Simulation summary

r²SCAN+U predicts that BiMg2FeO6 [R3] (at 600 K) has a median free path (heat carriers) of 38 nm, a median speed (heat carriers) of 3.5 km/s and a median lifetime (heat carriers) of 8.4 ps.

r2SCAN predicts that orthorhombic Sr2ScAlO5 [Ima2] (calculated at 600 K) has a median free path (heat carriers) of 1.5 nm, a median speed (heat carriers) of 2.9 km/s and a median lifetime (heat carriers) of 0.77 ps.

r²SCAN+U predicts that Cr2VMoO6 [R3] (at 300 K) has a median free path (heat carriers) of 65 nm, a median speed (heat carriers) of 3.9 km/s and a median lifetime (heat carriers) of 14 ps.

r2SCAN gives monoclinic SrCa5S6 [C2/m] (calculated at 600 K) a median free path (heat carriers) of 21 nm, a median speed (heat carriers) of 3.3 km/s and a median lifetime (heat carriers) of 6.2 ps.

r²SCAN+U gives NaCoF3 [Pnma] (at 300 K) a median free path (heat carriers) of 7.3 nm, a median speed (heat carriers) of 2.5 km/s and a median lifetime (heat carriers) of 2.6 ps.

r2SCAN gives monoclinic CASN [P21] (calculated at 600 K) a median free path (heat carriers) of 69 nm, a median speed (heat carriers) of 5.1 km/s and a median lifetime (heat carriers) of 9.6 ps.

r²SCAN+U predicts that monoclinic AlCrW2O8 [P2/c] (calculated at 600 K) has a median free path (heat carriers) of 24 nm, a median speed (heat carriers) of 3.2 km/s and a median lifetime (heat carriers) of 6.7 ps.

r²SCAN+rVV10 predicts that orthorhombic CsTbCdSe3 [Cmcm] (calculated at 600 K) has a median free path (heat carriers) of 5.4 nm, a median speed (heat carriers) of 1.5 km/s and a median lifetime (heat carriers) of 4.1 ps.

r2SCAN predicts that monoclinic Li5NbO5 [C2/c] (calculated at 300 K) has a median free path (heat carriers) of 16 nm, a median speed (heat carriers) of 3.8 km/s and a median lifetime (heat carriers) of 4.0 ps.

r²SCAN+rVV10 gives monoclinic Ba2VSe4 [P21/m] (calculated at 300 K) a median free path (heat carriers) of 11 nm, a median speed (heat carriers) of 1.7 km/s and a median lifetime (heat carriers) of 5.9 ps.

r²SCAN+U predicts that MnSc2CrO6 [P21/c] (at 600 K) has a median free path (heat carriers) of 15 nm, a median speed (heat carriers) of 4.2 km/s and a median lifetime (heat carriers) of 2.9 ps.

r2SCAN predicts that trigonal AgPtIrO6 [P-31c] (calculated at 600 K) has a median free path (heat carriers) of 16 nm, a median speed (heat carriers) of 2.3 km/s and a median lifetime (heat carriers) of 6.6 ps.

r2SCAN gives CsGdP4O12 [P21/c] (at 600 K) a median free path (heat carriers) of 4.7 nm, a median speed (heat carriers) of 1.9 km/s and a median lifetime (heat carriers) of 2.8 ps.

r²SCAN+U predicts that monoclinic Ca5VO6 [C2/m] (calculated at 600 K) has a median free path (heat carriers) of 31 nm, a median speed (heat carriers) of 4.4 km/s and a median lifetime (heat carriers) of 6.3 ps.

r2SCAN predicts that rhombohedral CuMnTeS [R3m] (calculated at 300 K) has a median free path (heat carriers) of 56 nm, a median speed (heat carriers) of 1.7 km/s and a median lifetime (heat carriers) of 33 ps.

r2SCAN gives LaVO4 [I41/a] (at 600 K) a median free path (heat carriers) of 9.7 nm, a median speed (heat carriers) of 2.8 km/s and a median lifetime (heat carriers) of 2.7 ps.